Simulation summary

[HISS] monoclinic hafnium oxide in P2₁/c, aluminum replacing hafnium complexed with an oxygen vacancy (AlHf–VO), O site type: 3 × Hf at mean 2.08 Å, spin polarization 0 μB at q = +1 and 1 μB at q = 0 (remark: this method missed its lab check): transition level ε(+/0) measured from the VBM = 4.91 eV, transition level ε(+/0) measured down from the CBM = 1.67 eV
[GGA-PBEsol] interphase-boundary diffusion of B along coincidence-matched Cu(111)/N-terminated WC-prototype TaN(0001), 4:3 surface unit cells, twist angle 30°, in-plane strain in TaN of -0.6% and -0.6% (remark: the same calculation in r2SCAN missed its lab check; an idealized interface): energy of substitutional B above the most favourable B configuration there = 0.00 eV, E(B_i) − E(most stable B state there) = 0.31 eV
[B3LYP-D4/C-PCM with no outer waters] [Cu(C₁₀H₁₃N₂O₈)]⁻(aq), distorted octahedral, doublet, ligand bound by 2 amine N and 4 carboxyl O, protonated at carboxyl O; ligand, in any protonation state: ethylenediaminetetraacetate: maximum harmonic vibrational wavenumber = 3691 cm-1
[HSE06 on r2SCAN geometries] Ga-Zn-O in the amorphous phase (Ga:Zn at. ratio 5:1), O atom (bonded to 3 Ga; 3.44 Å from the defect) at an O vacancy (charge +2; the missing O was bonded to 2 Ga and 1 Zn; nearest metals Ga at 1.8 Å, Zn at 2.4 Å, Ga at 2.5 Å, Ga at 3.2 Å and Ga at 3.5 Å) (remark: such values missed their lab check; a learned potential made the glass): NQCC C_Q for ¹⁷O = 5.00 MHz
[PBEsol on HSE06 geometries] 4H-silicon carbide in P6₃mc, titanium replacing silicon complexed with an oxygen interstitial defect (Ti_Si–Oᵢ), 4H polytype, charge -1, spin 1/2, on the quasi-cubic site of Si, about Cs symmetry, nucleus: Si with 4 C at 1.84 to 1.91 Å, 2.97 Å from the atom with the most spin, mean of 2 alike (remark: this charge is never the stable one; sensitive to the k-mesh): net spin within the atom's Voronoi cell = 0.049 electrons
[transition-state theory with Eckart tunneling on r2SCAN-D4//ωB97X-D3(BJ)] gas-phase ligand exchange Ir(EtCp)(CO)2 + Al(CH3)3 → Ir(CH3)(CO)2 + Al(EtCp)(CH3)2 (remark: not checked against measurements): log10 k at 100 °C (high-pressure limit, k in cm³ molecule⁻¹ s⁻¹) = -30.7, log10 k at 200 °C (high-pressure limit, k in cm³ molecule⁻¹ s⁻¹) = -27.0, log10 k at 300 °C (high-pressure limit, k in cm³ molecule⁻¹ s⁻¹) = -25.0, log10 k at 400 °C (high-pressure limit, k in cm³ molecule⁻¹ s⁻¹) = -23.5
[r2SCAN+rVV10] α-cristobalite SiO₂(101) with 4.9 × 10¹⁴ NH₂ cm⁻², etch step (*O)3Si(NH2) + H2O(g) → (*O)3Si(OH) + NH3(g) (H2O replacing NH2), lateral cell size: 1.63 nm² (remark: not checked against measurements; the surface is metastable, as it has a lower form): energy of adsorption before reaction (negative = favourable) = -0.58 eV, relative energy of the separated products (separated reactants = 0) = -0.37 eV, reaction energy ΔE at the most favourable site found (isolated reactants to isolated products) = -0.58 eV, ΔE (separated reactants → adsorbed products) = -0.67 eV
[one-shot HSE06 on r2SCAN+rVV10 orbitals and geometries] t-Hf₀.₅Zr₀.₅O₂ (101) slab in vacuum (P42/nmc, 6 cation layers), indexing cell 3.6 × 3.6 × 5.2 Å, Hf–Zr alternating-plane order, bare faces, 1 Ba-for-Hf and 1 O vacancy per 45 Å² cell, dopants in the surface cation layer (remark: not checked against measurements; the doped film is only metastable): Ba incorporation energy per Ba (rock-salt BaO in, monoclinic HfO₂ out) = -2.051 eV per Ba
[r2SCAN+rVV10//rev-vdW-DF2] the reaction CH3O* → CH3* + O* on Co/Si-terminated CoSi2(110) (remark: not checked against measurements): ΔrE for separately adsorbed species = -1.09 eV
[r²SCAN] WC (tungsten carbide) in P6̄m2, P bound to the W vacancy, 3 C and 1 W around the phosphorus atom: P Bader charge = 0.90 e, V_Bader(P) = 10.7 Å³
[LAK on r2SCAN geometries] In-Ga-O in the amorphous phase (In:Ga at. ratio 1:5), O atom (bonded to 3 Ga; 2.99 Å from the defect) (the lower in coupling of 2 such) at an O vacancy holding one H (charge +1; as H on metal; the missing O was bonded to 1 In and 2 Ga; nearest metals Ga at 2.0 Å, In at 2.1 Å, Ga at 3.0 Å, Ga at 3.1 Å and Ga at 3.6 Å) (remark: such values missed their lab check; a learned potential made the glass): NQCC C_Q for ¹⁷O = 4.67 MHz
[transition-state theory on rev-vdW-DF2//r2SCAN+rVV10] clean (110)-oriented GaSb surface, reaction PH2C(CH3)3(g) → PHC(CH3)3* + H* (dissociative adsorption; PHC(CH3)3 goes to the Ga atom and H to the Sb atom) at two bonded surface atoms (bare Ga and bare Sb), 1.58 nm² simulation cell (remark: r2SCAN+rVV10 missed its lab check on barriers): log10[k(400 °C)/s⁻¹], starting from the adsorbed state = 2.5, log10[k(550 °C)/s⁻¹], starting from the adsorbed state = 4.4, log10[k(700 °C)/s⁻¹], starting from the adsorbed state = 5.8